Simulation summary

| Compound | Symmetry | Case | Theory | Remark | Result |
|---|---|---|---|---|---|
| otherwise clean GaAs(110) | - | reaction H* + H* → H2(g) (recombinative desorption) at two bonded surface atoms (Ga-H and P-H), 1.35 nm² cell | r2SCAN+rVV10 | - | ZPE correction to the barrier -0.10 eV; ZPE contribution to the reaction energy, taken to the separated products -0.14 eV |
| cubic Sc2O3 | Ia-3 | N on O's site next to Zr on Sc's site, charge 0, C1 symmetry | r2SCAN meta-GGA | - | N–Zr bond length at the defect 2.024 Å; net spin magnetic moment 0 μB |
| H_i defect in amorphous In-La oxide, cation ratio In:La = 5:1 | - | - | HSE06 hybrid DFT | a learned potential made the glass; not checked against measurements; the RPA puts such levels lower in energy; some of its traps are shallow in r2SCAN, and may ionise in a larger cell | standard deviation of the (+1/-1) charge transition level over sites 0.31 eV; site-to-site standard deviation of the +1/-1 thermodynamic transition level, allowing any energy-lowering hop in each charge state 0.31 eV |
| In-Ga-Zn oxide (amorphous, 1:1:4 metal atomic ratio) | - | Zn atom (bonded to 4 O; 3.07 Å from the defect) at interstitial H (charge +1; as a hydroxyl; nearest metals Zn at 2.3 Å, Ga at 2.4 Å, Zn at 2.5 Å, Ga at 2.6 Å and Zn at 3.1 Å) | LAK on r2SCAN geometries | such values missed their lab check; a learned potential made the glass; includes a lasting rearrangement of the glass | C_Q (e²qQ/h) of ⁶⁷Zn -11.2 MHz |
| initially bare Nb(110), after adsorbing 26.1 H per nm² | - | reaction 1/2 H2(g) → H(surface), 0.92 nm² cell | RPBE//r2SCAN+rVV10 | r2SCAN+rVV10 missed its lab check | average reaction energy from zero to this coverage -0.55 eV; mean ΔE_rxn from 19.5 nm⁻² up to this coverage -0.30 eV |
| ZrCp(NMe2)3 adsorbed on bare TiN(111), ending in Ti | - | coverage 0.68 per nm², intact | vdW-DF2 | at best metastable, as a reacted form is lower in r2SCAN+rVV10 | shortest bond from adsorbate N to surface Ti 2.27 Å |
| orthorhombic Ta3N5 | - | Ta-site Co, on the 4c site with 6 N neighbours at a mean 2.08 Å | r2SCAN meta-GGA | this charge state isn't settled | closest cobalt–nitrogen distance, charge state -2 1.89 Å; displacement of Co from the lattice site in charge state -2 0.18 Å |
| an O vacancy near the interface of amorphous HfO2 on amorphous Al2O3 | - | 5.5 Å into the amorphous HfO2 from interface 1, at a site bonded to 3 Hf | HSE06 hybrid DFT | one site in one model; a metastable level; the glass itself may hold the carrier; not converged with the cell's size; a lower structure may be missing; this method missed its lab check; includes rebonding | vertical defect level above the valence band edge of amorphous HfO2, charge state +1 to +2 3.51 eV; relaxation energy after the vertical transition from charge +1 to +2 1.14 eV; ΔQ (+2/+1) 5.4 amu^½ Å |
| β-Si3N4(0001) surface with 6.0 NH2 groups and 6.0 NH groups per nm² | - | etch step (*N)2(*NH)Ge(NH2) + HCl(g) → (*N)2(*NH)GeCl + NH3(g) (HCl replacing NH2; Ge in place of the reacting Si atom), 1.50 nm² cell | rev-vdW-DF2//r2SCAN+rVV10 | not checked against measurements; a proton is already shared or passed in the adsorbed state | energy change on adsorption of the intact reactant (negative if bound) -1.01 eV |
| monoclinic ZrO2 | P2_1/c, monoclinic | Zr-site La complexed with a vacancy on the O sublattice, charge -2, spin 1/2, on the O site with 3 Zr at a mean 2.09 Å, about C1 symmetry, nucleus: O with 4 Zr at 2.11 to 2.46 Å, 2.46 Å from the atom with the most spin | PBEsol on HSE06 geometries | - | isotropic ¹⁷O HFCC -5.46 MHz; electron–nuclear dipolar coupling constant T for ¹⁷O (A∥ = A_iso + 2T) -1.01 MHz; e²qQ/h for ¹⁷O -0.96 MHz; local spin population from Voronoi analysis 0.010 electrons |
| amorphous InGaZnO4 (cooled at 3 K/ps) | - | In atom (bonded to 6 O; 3.61 Å from the defect) at an O vacancy holding two H (charge 0; as two H on metals; the missing O was bonded to 2 In and 2 Zn; nearest metals In at 2.0 Å, Zn at 2.0 Å, Zn at 2.2 Å, In at 2.7 Å and Ga at 3.3 Å) | r2SCAN meta-GGA | not checked against measurements; a learned potential made the glass; with the core hole its sign may differ | initial-state In 1s binding energy relative to the average for indium in the defect-free film -0.40 eV; initial-state In 1s core-level shift (CLS) from the same atom's binding energy in the pristine structure 0.04 eV |
| the aqueous half-reaction [WOF4(OH)]⁻ + H⁺ + e⁻ ⇌ [WOF4(H2O)]⁻ | - | - | PBE0-D3(BJ)/SMD//B3LYP-D4 with no outer waters | the same calculation in ωB97M-V/SMD missed its lab check; the method's mean absolute error on like measurements is 0.38 V | standard reduction potential on the SHE scale -0.35 V |
| the aqueous cleavage of the Si-Si bond of SiH(SiH3)2-SiH3 (a cluster model of silicon) by HF2⁻ | - | 6 further explicit waters, etchant at 1 mol/L, associative path | ωB97M-V/SMD//B3LYP-D4 | this method missed its lab check; rough, as its top isn't a saddle | electronic part (gas phase) of the Gibbs activation barrier at 25 °C 104.6 kJ/mol; implicit solvation contribution to the free energy barrier at 25 °C -21.1 kJ/mol; ΔZPVE term in ΔG‡ (25 °C) -5.9 kJ/mol; thermal enthalpy correction to ΔG‡ (excluding ZPE) at 25 °C 6.2 kJ/mol; entropic contribution (−TΔS‡) to the Gibbs free energy of activation at 25 °C 40.0 kJ/mol |
| Si | Fd-3m | Ir on Si's site at the 90° Shockley partial, Burgers vector 1/6⟨112⟩, line along ⟨110⟩, glide plane (111), core structure: glide set, with the double-period reconstruction, one defect per 15.4 Å of line | dielectric-dependent r2SCAN hybrid on r2SCAN geometries | the same calculation in r2SCAN missed its lab check | Eb to the dislocation (Eb > 0 attractive), EF at midgap, q_core = -1, q_bulk = +1 0.78 eV |
| the gas-phase dissociative ionization e⁻ + Rh(NMe2)2 → Rh(NMe2) + NMe2⁺ (rearranged) + 2 e⁻ | - | - | ωB97M-V//ωB97X-D3(BJ) | not checked against measurements; unsure, as CCSD(T) disagrees | thermochemical threshold Eth(0 K) 8.26 eV |
| the reaction NH3* → NH2* + H* on Rh(111) precovered with 11.9 F per nm² | - | 1.01 nm² cell | RPBE//rev-vdW-DF2 | not checked against measurements; the layer rearranges into a higher form than its reference, and a lower one may exist | reaction energy E_rxn, non-interacting separate adsorbates 2.58 eV |
| one H2O molecule on free-standing monolayer hexagonal BN with a 13-atom nanopore (the three rings meeting at one B) whose 9 rim atoms each bear a single H | - | - | HSE06-D3(BJ) on r2SCAN+rVV10 geometries | r2SCAN+rVV10 missed its lab check on the few such cases measured; partly strain, at r2SCAN+rVV10's lattice constant | activation barrier Ea for the physisorbed species to penetrate the sheet 0.039 eV |
| V_O near an interface of ZrO2/SiO2/Si(001) | - | 0.8 Å into the amorphous SiO2 from interface 3, the second interface of SiO2 with ZrO2, at a site bonded to 1 Si + 2 Zr | HSE06 hybrid DFT | one site in one model; a nearby site is lower; a lower state of another sort isn't counted; not converged with the cell's size; this method missed its lab check | thermodynamic transition level ε(+2/0) relative to the Si valence band maximum 0.38 eV; trap level depth Ec − Et for the +2/0 transition, relative to Ec of silicon 0.74 eV; Et − Ev (+2/0), a-ZrO2 3.68 eV; separation between the amorphous ZrO2 conduction-band edge and the +2/0 trap level, EC − Et 1.38 eV; Et − Ev (+2/0), a-SiO2 4.22 eV; separation between the amorphous SiO2 conduction-band edge and the +2/0 trap level, EC − Et 3.25 eV |
| Ag | Fm-3m, cubic | in tension along [111], other stresses relaxed | RPBE | the same calculation in r2SCAN missed its lab check; in r2SCAN an instability sets in before the peak | ideal tensile strength σ_ideal at the first Cauchy stress maximum 8.94 GPa |
| baddeleyite-type HfO2 | - | Hf-site Sn complexed with Hf-site W, charge -1, spin 1/2, about C1 symmetry, nucleus: O with 3 Hf at 2.09 to 2.20 Å and 1 Sn at 2.39 Å, 4.11 Å from the atom with the most spin | HSE06 hybrid DFT | this charge is never the stable one; may be spin-contaminated | smallest-magnitude principal value of the ¹⁷O hyperfine tensor 50.6 MHz; ¹⁷O principal hyperfine coupling constant (middle by magnitude) 50.9 MHz; largest-magnitude principal value of the ¹⁷O hyperfine tensor 67.2 MHz; core-polarisation term of the isotropic ¹⁷O HFCC -3.50 MHz |
| Hf(NMe2)4 adsorbed on bare 4H-SiC(11-20) | - | coverage 0.93 per nm², intact | ωB97M-V//r2SCAN+rVV10 | the same calculation in r2SCAN+rVV10 missed its lab check; partly dissociated, with a bond stretched by over 18% | adsorbate binding energy Eb (more negative = stronger binding) -5.99 eV |
| N vacancy plus O close to the interface between HfO2 and the (0001) face of GaN | - | 1.5 Å into the GaN from interface 1, the Ga face, (0001), of GaN against HfO2 | r2SCAN meta-GGA | one site in one model; shallow levels aren't counted | charge state stable throughout the band gap of GaN 1 e |
| C | Fd-3m, cubic | substitutional Be atom complexed with a substitutional O atom, charge +1, spin 1/2, about Cs symmetry, nucleus: O with 3 C at 1.59 to 1.61 Å and 1 Be at 1.64 Å, part of the defect, 2.73 Å from the atom with the most spin | HSE06 hybrid DFT | - | smallest-magnitude principal value of the ¹⁷O hyperfine tensor 1.25 MHz; ¹⁷O principal hyperfine coupling constant (middle by magnitude) 4.90 MHz; largest-magnitude principal value of the ¹⁷O hyperfine tensor 5.37 MHz; core-polarisation term of the isotropic ¹⁷O HFCC 0.98 MHz |
| gaseous AsH2(NHMe) | - | name: (methylamino)arsine | binary-encounter-Bethe (BEB) theory on G0W0 levels//ωB97X-D3(BJ) | not checked against measurements | ⟨σ_ion v⟩ for Maxwellian electrons at kT_e = 2 eV 3.6e-16 m³/s; ⟨σ_ion v⟩ for Maxwellian electrons at kT_e = 3 eV 2.7e-15 m³/s; ⟨σ_ion v⟩ for Maxwellian electrons at kT_e = 5 eV 1.6e-14 m³/s; ⟨σ_ion v⟩ for Maxwellian electrons at kT_e = 10 eV 8e-14 m³/s |
| ordered Mg0.125Zn0.875Se | F-43m, cubic | Se-site Si, an ordered alloy, on the 16e site with 4 Zn neighbours at a mean 2.47 Å, in the growth that favours it most, with chemical potentials relative to the elements of 0 eV for Si and -1.7 eV for Se | r2SCAN with HSE06 band edges + a polaron self-interaction correction | not checked against measurements | ΔEf(q = -1) with the Fermi energy at the VBM 3.87 eV; ΔHf (EF = E_VBM + Eg/2) 2.62 eV |
| α-quartz SiO2 | P3221 | interstitial K, charge 0, spin 1/2, about C1 symmetry, nucleus: O with 2 Si at 1.60 to 1.75 Å and 1 K at 2.76 Å, 1.75 Å from the atom with the most spin | HSE06 hybrid DFT | this charge is never the stable one | smallest-magnitude principal value of the ¹⁷O hyperfine tensor -96.2 MHz; ¹⁷O principal hyperfine coupling constant (middle by magnitude) -98.1 MHz; largest-magnitude principal value of the ¹⁷O hyperfine tensor -154 MHz; core-polarisation term of the isotropic ¹⁷O HFCC 13.6 MHz |
| Ru(Me-amd)2(CO)2 adsorbed on Ru(0001) precovered with 1.9 Me-amd per nm² | - | 1.59 nm² cell, Me-amd: N,N'-dimethylacetamidinate | rev-vdW-DF2 | - | Bader charge on the adsorbate (net) -1.20 e; adsorption-induced work function change 0.06 eV; ω_max of the adsorbate (harmonic) 3094 cm^-1 |
| In-Ga-Zn oxide (amorphous, 2:1:2 metal atomic ratio) | - | metal with a share of the trapped electrons at interstitial H (charge -1; with two electrons trapped on metals) | HSE06 ΔSCF on r2SCAN geometries | not checked against measurements; a learned potential made the glass; most sites may ionize in a larger cell; most sites include a lasting rearrangement of the glass; most sites are probably less stable than at charge +1 | Zn 2p binding energy shift scatter (1σ, 13 sites where the selected atom is Zn) 0.44 eV |
| gaseous BPhCl2 | - | name: dichloro(phenyl)borane | ωB97M-V//ωB97X-D3(BJ) | - | carbon 2p content of the orbital containing the added electron in the relaxed negative ion 56 %; boron 2p content of the orbital containing the added electron in the relaxed negative ion 26 %; chlorine 3p content of the orbital containing the added electron in the relaxed negative ion 9 %; excess-electron MO fraction outside the free atoms' occupied AO shells (optimized anion) 10 %; excess-electron orbital RMS radius (optimised anion) 2.4 Å |
| substitutional Ti on W sites at the (103)[010] symmetric tilt grain boundary of C11b-WSi2 | - | one solute atom per 1.00 nm² | DFT (PBEsol) | not checked against measurements | minimum segregation energy over all sites, relative to a substitutional site in bulk WSi2 (negative if bound) -0.27 eV |
| reaction SiH(CH3)3* → SiH(CH3)2* + CH3* on Ir(111) precovered with 3.1 acac per nm² | - | 1.61 nm² cell, acac: acetylacetonate | harmonic transition-state theory on rev-vdW-DF2 | this method missed its lab check on clean surfaces' barriers; the layer has a lower arrangement that the search missed; the layer rearranges into a lower form than its reference; the search may have missed a lower arrangement of the layer; the barrier may be too low, as DFT didn't follow the whole path; may be too fast, as any rise to the separated fragments isn't counted | base-10 logarithm of the forward reaction rate constant in s⁻¹ at 200 °C -15.7; base-10 logarithm of the forward reaction rate constant in s⁻¹ at 300 °C -11.0; base-10 logarithm of the forward reaction rate constant in s⁻¹ at 400 °C -7.6; base-10 logarithm of the reaction probability per incident gas molecule at 300 °C, if not blocked by the layer -24.3 |
| amorphous In-Ga-Zn oxide (In:Ga:Zn = 1:3:6) | - | Ga atom (neighbours O at 1.81, 1.84, 1.87 and 1.87 Å; nearest metal Zn at 2.84 Å; 4.39 Å from the defect) at an O vacancy holding one H (charge 0; as H on metal; the missing O was bonded to 1 In, 1 Ga and 1 Zn; nearest metals Ga at 2.1 Å, Zn at 2.2 Å, In at 2.2 Å, Zn at 3.3 Å and Zn at 3.5 Å) | LAK on r2SCAN geometries | not checked against measurements; a learned potential made the glass; it may ionize in a larger cell; the isotropic part lacks core polarization; this form is never the stable one in HSE06 | isotropic ⁶⁹Ga hyperfine interaction A_iso 75.5 MHz; ⁶⁹Ga principal hyperfine coupling (smallest in magnitude) 72.6 MHz; principal ⁶⁹Ga HFCC (middle in magnitude) 72.9 MHz; ⁶⁹Ga hyperfine coupling Azz (largest-magnitude principal value) 80.9 MHz |